Calculated properties

Calculations on Ti(N(CH3)2)3Cp adsorbed on N/Ti-terminated TiN(100) with r2SCAN+rVV10//rev-vdW-DF2 (remark: the same calculation in rev-vdW-DF2 missed its lab check on binding energies) yield a harmonic Gibbs free energy of adsorption at 10 Pa and 200 °C of 0.04 eV, a harmonic Gibbs free energy of adsorption at 10 Pa and 300 °C of 0.40 eV and a harmonic Gibbs free energy of adsorption at 10 Pa and 400 °C of 0.77 eV. Calculations on a lone Ti adatom on stepped Hf(0001) at the B step (triangular microfacet) with r2SCAN+rVV10 (remark: this method missed its lab check on barriers; functionals disagree on its spin; the slab's magnetism may be an artefact) yield a barrier to adatom hopping along the ascending step edge, on the lower terrace side of 0.089 eV, a barrier for adatom descent by rolling over the step edge, from the upper-edge site of 1.221 eV and a downhill exchange barrier at the step, from the upper edge of 0.498 eV. Calculations on the Ir<sub>i</sub> defect in β-trisilicon tetranitride (charge -2, spin 1/2, about C3h symmetry, nucleus: N with 3 Si at 1.71 to 1.78 Å, 2.98 Å from the atom with the most spin, mean of 6 alike) with DD-PBE0 on HSE06 geometries (remark: this charge is never the stable one) yield a ¹⁴N Fermi contact hyperfine constant of 6.51 MHz, a dipolar hyperfine coupling T of ¹⁴N (A∥ = A<sub>iso</sub> + 2T) of 1.75 MHz, a ¹⁴N nuclear quadrupole coupling constant of -2.18 MHz and a site spin magnetisation (Voronoi-cell integration) of 0.037 electrons. With DFT-r2SCAN, we obtain for an In atom (bonded to 5 O; 3.52 Å from the defect) at an O vacancy with one H 3.4 Å away (charge -1; as H on metal; the missing O was bonded to 4 Zn; the metals nearest to the vacant site are In at 1.8 Å, Zn at 1.9 Å, Zn at 1.9 Å, Zn at 2.7 Å and Zn at 3.1 Å) in amorphous In-Zn-O with In:Zn = 1:3 (remark: such values missed their lab check, which had only other elements; a learned potential made the glass; it may ionize in a larger cell; metals trap two of the electrons, and in HSE06 such forms are almost never as stable as charge +1; the sign means little, as η is near 1) a ¹¹⁵In NMR quadrupolar coupling parameter C_Q of 263 MHz and an asymmetry parameter of the nuclear quadrupole interaction of 0.94. With DD-r2SCAN, we obtain for the (Ag<sub>Zn</sub>–V<sub>Zn</sub>) defect complex in wurtzite zinc monoxide (P6<sub>3</sub>mc, #186) (net magnetization 1 μB (q = -2), 0 μB (q = -3)) (remark: the pair isn't bound at some charges) a mass-weighted lattice relaxation ΔQ between the -2 and -3 charge states of 5.35 amu^½ Å and a maximum ionic displacement between the -2 and -3 charge states of 0.55 Å. With LAK on r2SCAN geometries, we obtain for an O atom (bonded to 5 Zn; 2.80 Å from the defect) at an O vacancy with one H 2.9 Å away (charge -1; as H on metal; the missing O was bonded to 4 Zn; the metals nearest to the vacant site are Zn at 1.5 Å, Zn at 1.6 Å, Zn at 1.8 Å, Zn at 2.3 Å and Zn at 3.2 Å) in amorphous In-Zn oxide (In:Zn = 1:2) (remark: such values missed their lab check; a learned potential made the glass; it may ionize in a larger cell; metals trap two of the electrons, and in HSE06 such forms are almost never as stable as charge +1) a C_Q (e²qQ/h) of ¹⁷O of -1.72 MHz. With PBEsol on r2SCAN geometries, we obtain for interstitial Ag in TiSi (Pnma) (remark: not checked against measurements; it pushes an atom of Si off its site) an Ag defect formation energy (reference: elemental bulk Ag) of 4.99 eV. With RPBE//r2SCAN+rVV10, we obtain for the etch step (*Si)2SnCl2 + Cl(g) → (*Si)SnCl3 + *Si• (Cl• breaking the Sn-Si back bond, from the Sn side; once the site has reacted with 1 Cl2; Sn in place of the reacting Si atom) on Si(100)-(2×1), with one Cl on each dimer atom (1.18 nm² cell) (remark: not checked against measurements; includes the strain of a crowded layer; without the halogen atom's spin-orbit coupling) an E<sub>ads</sub> of the reactant prior to reaction (more negative = stronger binding) of -0.22 eV and an energy of reaction, separated reactants to product of -1.11 eV. Calculations on the reaction Al(CH3CH(CH2)CH3)3* → Al(CH3CH(CH2)CH3)2* + CH3CH(CH2)CH3* on Al-terminated RuAl(100) precovered with 1.9 Me-amd per nm² (1.61 nm² cell, Me-amd: N,N'-dimethylacetamidinate) with harmonic transition-state theory on r2SCAN+rVV10//rev-vdW-DF2 (remark: the same calculation in rev-vdW-DF2 missed its lab check on clean surfaces' barriers; the barrier may be far too high, as the path may not begin at the reactant's lowest pose; the saddle has no imaginary mode on a rigid slab; any barrier to entering the layer is left out; may be too fast, as any rise to the separated fragments isn't counted) yield a log10 of the reactive sticking coefficient at 300 °C, neglecting site blocking by the layer of -1.5. With HSE06 ΔSCF on r2SCAN geometries, we obtain for an In atom (neighbours O at 2.06, 2.11, 2.17 and 2.19 Å; H at 1.81 Å; nearest metal Zn at 3.01 Å; 1.81 Å from the defect) at an O vacancy holding one H (charge -1; as H on metal; the missing O was bonded to 3 In; nearest metals In at 1.9 Å, In at 2.2 Å, In at 2.2 Å, Zn at 3.5 Å and Zn at 3.5 Å) in amorphous indium gallium zinc oxide with an atomic ratio of In:Ga:Zn = 3:1:2 (remark: not checked against measurements; a learned potential made the glass; it may ionize in a larger cell; metals trap two of the electrons, and in HSE06 such forms are almost never as stable as charge +1; includes a lasting rearrangement of the glass; without the cell's charged background, about 0.2 eV higher per unit of positive charge) a ΔBE(In 3d) relative to the In mean in the defect-free film of -0.22 eV. With r2SCAN ΔSCF on HSE06 geometries, we obtain for an O atom (bonded to 3 Si at 1.75 to 1.87 Å; 1.7 Å from the defect's centre; 4.4 Å into the amorphous SiO2 from the interface) at an O vacancy (charge +2; 5.7 Å into the amorphous SiO2 from the interface) in a stack of o-phase Hf<sub>0.5</sub>Zr<sub>0.5</sub>O<sub>2</sub>(100) on an amorphous SiO<sub>2</sub> layer (remark: atoms' shifts narrowly missed their lab check; one small model of the interface; the alloy is an ordered stand-in; includes a wider rearrangement of the stack; includes this model's interface dipole) an O 1s CLS referenced to the mean line inside the orthorhombic Hf<sub>0.5</sub>Zr<sub>0.5</sub>O<sub>2</sub> without the defect of 4.41 eV. With TASK on r2SCAN geometries, we obtain for GaSb (F-43m) with 6.25% of the Sb atoms replaced by S (1.1×10²¹ cm⁻³) (periodic dopant array, charge state q = 0, cell fixed to the undoped r2SCAN+rVV10 lattice, no SOC) (remark: not checked against measurements; the band is ill-defined at some k-points; the Fermi level is uncertain; the sampled k-points may miss some valleys) a Fermi energy measured from the bottom of the conduction band of 0.794 eV. Calculations on the (Y<sub>Hf</sub>–Cu<sub>i</sub>) defect complex in monoclinic hafnium(IV) oxide (charge state -1, total spin 1/2, approximate point group C1) with DFT-HSE06 (remark: this charge is never the stable one) yield a summed spin population Σρ(Cu) of 0.26 electrons, a summed spin population Σρ(Hf) of 0.38 electrons, a summed spin population Σρ(O) of 0.36 electrons and a summed spin population Σρ(Y) of 0.00 electrons. Calculations on BCl<sub>3</sub> adsorbed on GaN(0001), Cl-terminated at θ = 3/4 with respect to top Ga (not dissociated, surface concentration 0.95E14 cm-2) with ωB97M-V//r2SCAN+rVV10 (remark: not checked against measurements; distant slab atoms move, so it may depend on the cell's size; the slab has an unscreened polarization field) yield an energy of adsorption, negative when adsorption is favorable of -0.36 eV. With PBEsol on r2SCAN geometries, we obtain for the Mo<sub>Ti</sub> defect in orthorhombic titanium disilicide (Cmcm, #63) (remark: not checked against measurements) a solution energy of Mo relative to bulk Mo and bulk Ti of 1.29 eV. With DFT-r2SCAN, we obtain for Ge interface diffusion at the Ir(111) ∥ α-quartz SiO<sub>2</sub>(0001) CSL interface (O-terminated) (13:4 supercell match, relative rotation 13.9°, with the strain (-0.4% and -0.4%) applied to SiO<sub>2</sub>) (remark: this method missed its lab check; an idealized interface; metastable, as the host can rebuild around the defect) an E(Ge interstitial or interstitialcy) − E(most stable Ge state there) of 0.00 eV.